DFT results

SCAN run on CdMg2ZnTe4 [Pmm2, No. 25] (remark: doubtful: it includes the strain energy of another functional's geometry) finished: energy relative to the composition-weighted average of CdZn3Te4 and CdMg3Te4 in their Pmm2 forms = 9.157 meV/atom